Computed values

| formula | system | theory | remark | result |
|---|---|---|---|---|
| interstitial oxygen at the (210)[001] Σ5 symmetric tilt grain boundary of fluorite NiSi₂ | one solute atom per 1.30 nm² | DFT-PBEsol | not checked against measurements | segregation energy at the most stable site, relative to an interstitial site in bulk NiSi₂ (negative = favourable) -1.73 eV |
| interstitial H at the metastable form of the coincidence interface of Si-terminated NiSi2(111) with N-terminated TiN(111) | one solute atom per 0.88 nm², matched at 7:12 surface cells, rotated by 10.9°, TiN strained by -2.8% and -2.8% | DFT (r2SCAN) | not checked against measurements; an idealized interface, with no sites tried inside the TiN; the clean interface may be only metastable | segregation energy at the most stable site, relative to an interstitial site in bulk NiSi₂ (negative = favourable) -1.72 eV |
| interstitial O at the Si-terminated NiSi₂(111)/Si-terminated 3C-SiC(111) coincidence interface | one solute atom per 1.13 nm², matched at 9:13 surface cells, rotated by 13.9°, SiC strained by 2.9% and 2.9% | DFT (r2SCAN) | not checked against measurements; an idealized interface, with no sites tried inside the SiC | segregation energy at the most stable site, relative to an interstitial site in bulk NiSi₂ (negative = favourable) -2.30 eV |
| interstitial O at the metastable form of the coincidence interface of Si-terminated NiSi2(111) with O-terminated α-quartz SiO2(0001) | most stable interstitial site, one solute atom per 0.88 nm², matched at 7:4 surface cells, rotated by 19.1°, SiO2 strained by 2.4% and 2.4% | DFT (r2SCAN) | not checked against measurements; an idealized interface, with no sites tried inside the SiO2; the partner has distorted; the clean interface may be only metastable | interstitial segregation energy with respect to bulk NiSi₂ (negative if segregation is exothermic) -3.38 eV |
| interstitial H at the coincidence interface of Si-terminated NiSi2(111) with Ta-terminated WC-type TaN(0001) | one solute atom per 0.88 nm², matched at 7:12 surface cells, rotated by 10.9°, TaN strained by -1% and -1% | DFT (r2SCAN) | not checked against measurements; an idealized interface, with no sites tried inside the TaN | segregation energy at the most stable site, relative to an interstitial site in bulk NiSi₂ (negative = favourable) -1.95 eV |